First-principles data

formula & space group & functional & remark & ΔE$_f$ [eV/atom] \\
\hline
MoTaNbC$_3$ & P$\bar{3}$m1 & r2SCAN & - & -0.4 \\
SrNi2F6 & P-31m & r2SCAN & - & -2.9 \\
PbAt$_2$ & P6$_3$mc & r2SCAN+rVV10 & - & -0.8 \\
SrNiSnN & P4/nmm & PBEsol & - & -0.5 \\
Ca2NbN3 & C2/c & HSE06 & - & -1.2 \\
BiSb$_3$STe$_5$ & R3m & optB88-vdW & - & -0.2 \\
Ta$_2$GeB & P6$_3$/mmc & PET-OMat-S (machine-learned potential) & - & -0.5 \\
ordered Hf$_{0.25}$Zr$_{0.75}$F$_2$ & R3m & LDA & doubtful: it includes the strain energy of another functional's geometry & -3.1 \\
Hf3NbC2N2 & Pmm2 & BEEF-vdW & - & -1.3 \\
MgRh$_6$Si$_4$ & P$\bar{6}$m2 & r2SCAN & - & -0.8 \\
cubic perovskite SrGeO$_3$ & - & PBEsol & - & -2.3 \\
MgMn$_4$Se$_2$Te$_3$ & I$\bar{4}$m2 & SevenNet-0 (machine-learned potential) & - & -0.4 \\